Cs2CaCl2I2 (I4/mmm), +3% uniaxial strain along [100] by HSE06+BSE => refractive index at λ = 589 nm from the Bethe–Salpeter equation 1.918
KO (C2/m) by GW (G0W0@r2SCAN) => theoretical band gap E<sub>g</sub> 4.46 eV
SrThCl<sub>6</sub> (R-3) by WC => theoretical E<sub>g</sub> (direct) 4.707 eV
ScNiC<sub>2</sub> (Amm2) by PBEsol (remark: without LO-TO splitting) => highest-frequency Γ mode without LO–TO splitting 1383 cm⁻¹
Cu<sub>2</sub>MgSiS<sub>4</sub> (Pc) by r2SCAN => lowest zone-centre optic mode frequency (negative when imaginary) 69.66 cm⁻¹
LiSeAsS (Pm) by r2SCAN => bulk modulus B 32 GPa
CrB-type YSi (Cmcm), -4.5% uniaxial strain along [010] by optPBE-vdW => volume 21.2 Å3/atom
Sr<sub>2</sub>Cd<sub>4</sub>AlInSi<sub>2</sub> (C2), at p = 1 GPa by PBEsol (remark: without LO-TO splitting) => highest-frequency Γ mode without LO–TO splitting 328 cm⁻¹
In2Al3N5 (R-3m) by r2SCAN (remark: without LO-TO splitting) => highest-frequency Γ mode without LO–TO splitting 747 cm⁻¹
Ti<sub>3</sub>Sn (Pm-3n) by PBEsol (remark: without LO-TO splitting) => highest-frequency Γ mode without LO–TO splitting 313 cm⁻¹
Cs<sub>2</sub>Y<sub>2</sub>MgZnSe<sub>6</sub> (Amm2) by PET-OMAD-S (machine-learned potential) => shear modulus (VRH average) 14.83 GPa, E<sub>VRH</sub> 37.03 GPa, highest Γ-point phonon frequency of the simulation cell 337.6 cm⁻¹, energy of mixing ΔE<sub>mix</sub> (reference states: CsYZnSe<sub>3</sub> and CsYMgSe<sub>3</sub>, both in space group Cmcm) 0.976 meV per atom, Poisson's ratio (Voigt–Reuss–Hill average) 0.249, polycrystalline longitudinal sound velocity 3.079 km s⁻¹
Sr<sub>3</sub>MgO (Pm-3m) by PET-OMAD-S (machine-learned potential) => volume 28.6 Å3/atom
Hf<sub>2</sub>N (I4<sub>1</sub>/amd) by r2SCAN => volumetric mass density 13.21 g/cm3, ⟨d<sub>NN</sub>⟩ 2.215 Å, lattice constant a 4.458 Å, c lattice constant 9.385 Å, shortest Hf–X distance (X any atom) 2.215 Å
CaTl<sub>2</sub>Br<sub>4</sub> (C2/m) by r2SCAN => volume 34.7 Å3/atom
MgZn<sub>3</sub>SeTe<sub>3</sub> (R3m) by PET-MAD-S 1.6+D3(BJ) (machine-learned potential) => E<sub>form</sub> -0.78 eV per atom
Lu<sub>2</sub>AuCuGe<sub>2</sub> (P3m1) by r2SCAN (remark: doubtful) => e-ph resistivity at 300 K (I ∥ ab) 38.89 uOhm cm, e-ph resistivity at 300 K (I ∥ c) 120.8 uOhm cm, λ<sub>ep</sub> 0.108, conduction-electron mean free path at 300 K 24.04 nm